Computed values

compound & case & method & remark & result \\
\hline
interstitial-type H defect near the boundary of non-crystalline La$_2$O$_3$ on non-crystalline HfO$_2$ & depth of 0.1 Å in amorphous La$_2$O$_3$ from interface 1, 1 O neighbor(s) in charge state +1, 1 Hf and 2 La neighbor(s) in charge state -1 & TASK & one site in one model; the same calculation in HSE06 missed its lab check & transition level above valence band of amorphous La2O3 (+1/-1) 2.67 eV \\
O vacancy with added NH near the interface of amorphous La$_2$O$_3$ on amorphous SiO$_2$ & within non-crystalline La$_2$O$_3$, 1.8 Å from interface no. 1 & HISS & one site in one model; a metastable level in HSE06; the glass itself may hold the carrier; the same calculation in HSE06 missed its lab check & transition level above valence band of amorphous La2O3 (0/-1) 4.90 eV \\